First-principles data

amorphous Ga-Zn oxide (Ga:Zn = 1:2), Zn atom (bonded to 4 O; 3.91 Å from the defect) at an O vacancy holding two H (charge +2; as one H on metal and a hydroxyl; the missing O was bonded to 1 Ga and 3 Zn; nearest metals Zn at 1.7 Å, Zn at 2.0 Å, Zn at 2.9 Å, Ga at 3.0 Å and Zn at 3.1 Å) | HSE06 on r2SCAN geometries (remark: such values missed their lab check; a learned potential made the glass; includes a lasting rearrangement of the glass) | ⁶⁷Zn NQCC (C_Q): 17.6 MHz
a shorted capacitor of wurtzite Al0.75Y0.25N (0001) between N-ended ZrN(111) electrodes, 8 cation planes thick, ordered alloy with zigzag chains of the rarer cation, rock-salt ZrN strained to fit the film, single domain | r2SCAN+rVV10 (remark: not checked against measurements; an electrode reconstructed; an interface reacted) | out-of-plane polarization P_z of the film's central structure, evaluated at zero field with the nonpolar layered hexagonal phase as the reference: 111.8 μC/cm2 | D at the film center: 109.6 μC/cm2 | out-of-plane strain at the film centre with respect to bulk constrained to the same in-plane lattice: -0.2 %
a single P adatom on Ni(100) | transition-state theory on RPBE (remark: the same calculation in r2SCAN+rVV10 missed its lab check on barriers) | single-path hopping rate in the most favourable direction at 25 °C: 5.9e-09 s⁻¹ | single-path hopping rate in the most favourable direction at 100 °C: 0.00010 s⁻¹ | single-path hopping rate in the most favourable direction at 250 °C: 6.5 s⁻¹ | single-path hopping rate in the most favourable direction at 400 °C: 3100 s⁻¹
monoclinic HfO2, W interstitial (W_i), total spin moment of 0 μB in the +4 charge state and 1 μB in the +3 charge state | HSE06 (remark: the spin is unsure; a lower electronic state was found; an unsure charge correction; such values missed their lab check) | full width at half maximum of the emission band at 0 K for electron capture at charge +4: 0.50 eV
GaP, pair made of Te replacing P and the H interstitial (Te_P–H_i), charge +1, spin 1/2, about Cs symmetry, nucleus: Ga with 4 P at 2.36 to 2.62 Å, with the most spin | HSE06 (remark: this charge is never the stable one) | N↑ − N↓ in the atom's Voronoi cell: 0.257 electrons | integrated s spin density inside the atomic PAW sphere: 0.079 electrons | p-orbital spin population in the atom's PAW sphere: 0.158 electrons | d contribution to the site's PAW-sphere spin magnetisation: 0.003 electrons
a 2-atom In cluster on monolayer 1T-HfS2, lowest heaped or upright form | r2SCAN+rVV10 | minimum In–In distance within the cluster: 3.03 Å | shortest distance to a surface S atom: 2.66 Å | overall charge state of the cluster from Bader charge analysis: 1.11 e | Hirshfeld-partitioned net spin moment on the supported cluster: 0.3 Bohr magnetons | metal–support adhesion energy of the whole cluster, with the free cluster held in its adsorbed shape (positive if bound): 1.63 eV
pristine molybdenum (110) substrate, reacted SiMe3F (split into C2H6FSi (on Mo) and CH3 (on Mo)), adsorbed at an areal density of 0.89/nm² | r2SCAN on r2SCAN+rVV10 geometries (remark: other products may be lower) | Φ (with adsorbate): 3.92 eV
the reaction Rh(cod)(Cp)* → Rh(cyclo[CCHCHCHCH])(cod)* + H* on Rh(211) precovered with 7.9 O per nm², 1.78 nm² cell, cod: 1,5-cyclooctadiene | harmonic transition-state theory on r2SCAN+rVV10//rev-vdW-DF2 (remark: the same calculation in rev-vdW-DF2 missed its lab check on clean surfaces' barriers; the surface itself rearranges; the layer rearranges into a higher form than its reference, and a lower one may exist; an adsorbate's ring lies on the surface, and has nearly left its metal; the slab's lower magnetic state isn't used; may be too fast, as any rise to the separated fragments isn't counted) | 200 °C forward rate constant, log10(k/s⁻¹): 3.6 | 300 °C forward rate constant, log10(k/s⁻¹): 5.5 | 400 °C forward rate constant, log10(k/s⁻¹): 6.8
Ta at the Σ9 (114)[1-10] symmetric tilt boundary in face-centred cubic Ir, areal solute density 0.8 atoms/nm² | PBEsol (remark: the same calculation in r2SCAN missed its lab check; a lower structure may exist) | strongest-binding-site segregation energy, relative to the most stable site in bulk Ir (negative if bound): -0.67 eV
dried amorphous SiO2, with strained, exposed Si and 1.4 free OH per nm², O atom (bonded to C and Si; one of 3 alike) of intact adsorbed Si(OEt)4, coverage 0.69 per nm² | PBEsol ΔSCF on r2SCAN+rVV10 geometries (remark: its lab check passed, but had no case like this; one small patch, and a learned potential made the glass; the surface is metastable, as it has a lower form; at best metastable, as a reacted form is lower) | BE(O 1s) relative to E_vac of the surface prior to adsorption (single-line experimental calibration): 538.77 eV | oxygen 1s core-electron binding energy shift (ΔCEBE) from the same level in the substrate: 0.59 eV
wurtzite BeO (P63mc), diffusion of interstitial Au, path: the lowest for long-range travel within one plane, charge +1 | r2SCAN (remark: a rival form or path lies close; not checked against measurements) | activation energy for migration under hydrostatic strain, volume change -1.5%: 1.232 eV | activation energy for migration under hydrostatic strain, volume change +1.5%: 1.148 eV | migration energy at +2% biaxial strain in the (001) plane: 1.331 eV | migration energy at -1% strain under uniaxial stress along [100], most favorable orientation: 1.195 eV | migration energy at +1% strain under uniaxial stress along [100], most favorable orientation: 1.230 eV
amorphous In-Ga oxide (In:Ga = 1:1), O atom (bonded to 2 In and 1 Ga; 3.40 Å from the defect) at an O vacancy (charge +2; the missing O was bonded to 1 In and 2 Ga; nearest metals Ga at 1.8 Å, In at 1.9 Å, Ga at 2.9 Å, Ga at 3.2 Å and In at 3.7 Å) | LAK on r2SCAN geometries (remark: such values missed their lab check; a learned potential made the glass) | ¹⁷O quadrupole coupling C_Q (eQV_zz/h): 4.47 MHz
Ru(0001) with a quarter monolayer of atomic oxygen adsorbed at hcp hollows in a (2×2) arrangement, C atom (bonded to H, 2 C and Hf; one of 8 alike) of intact adsorbed Hf(MeCp)2Me(OMe), adsorbed at an areal density of 0.57/nm² | r2SCAN ΔSCF on r2SCAN+rVV10 geometries (remark: not checked against measurements; at best metastable, as a reacted form is lower) | core-level C 1s binding-energy shift (relative to C bonded to H, 2 C and Hf in gaseous Hf(MeCp)2Me(OMe), a mean over 8 such atoms, after adding the adsorbate-free surface's work function): -0.12 eV | initial-state part of the C 1s shift (relative to C bonded to H, 2 C and Hf in gaseous Hf(MeCp)2Me(OMe), a mean over 8 such atoms, after adding the adsorbate-free surface's work function): 1.41 eV | final-state (screening) part of the C 1s shift (relative to C bonded to H, 2 C and Hf in gaseous Hf(MeCp)2Me(OMe), a mean over 8 such atoms, after adding the adsorbate-free surface's work function): -1.53 eV
4H-SiC, pair made of Be replacing Si and the O interstitial (Be_Si–O_i), 4H polytype, charge -1, spin 1/2, on the quasi-cubic site of Si, about Cs symmetry, nucleus: Be with 1 O at 1.78 Å and 3 C at 1.82 to 1.92 Å, part of the defect, 2.47 Å from the atom with the most spin | HSE06 | ⁹Be Fermi contact parameter: -1.21 MHz | ⁹Be anisotropic hyperfine parameter b (A∥ = a + 2b): -0.63 MHz | e²qQ/h (⁹Be): 1.39 MHz | η_Q: 0.52 | N↑ − N↓ in the atom's Voronoi cell: 0.004 electrons | integrated s spin density inside the atomic PAW sphere: 0.001 electrons
Si0.5Ge0.5(100)-(2×1) with its dimer atoms each bearing one H, etch step (*Si)2(*SiH)GeF + HF(g) → (*Si)2GeF2 + *SiH2 (HF breaking the Ge-Si dimer bond), initial bond lengths at one Ge site: Ge–F 1.76 Å, Ge–Si 2.40, 2.41, 2.45 Å, cell area 1.22 nm² | transition-state theory on HSE06-D3(BJ)//r2SCAN+rVV10 (remark: r2SCAN+rVV10 missed its lab check on barriers; one random arrangement of the alloy) | log10 of the surface reaction rate constant in s⁻¹ at 25 °C, from the adsorbed state: -14.6 | log10 of the surface reaction rate constant in s⁻¹ at 250 °C, from the adsorbed state: -2.8 | log10 of the surface reaction rate constant in s⁻¹ at 600 °C, from the adsorbed state: 3.4
non-crystalline Ga-Zn oxide of metal composition Ga:Zn = 1:1, O atom (bonded to 2 Ga; 2.80 Å from the defect) at an O vacancy with one H 2.2 Å away (charge -1; as H on metal; the missing O was bonded to 1 Ga and 3 Zn; the metals nearest to the vacant site are Ga at 1.5 Å, Zn at 1.7 Å, Zn at 1.8 Å, Zn at 2.0 Å and Ga at 3.3 Å) | LAK on r2SCAN geometries (remark: such values missed their lab check; a learned potential made the glass; metals trap two of the electrons; the sign means little, as η is near 1) | ¹⁷O quadrupole coupling C_Q (eQV_zz/h): 3.92 MHz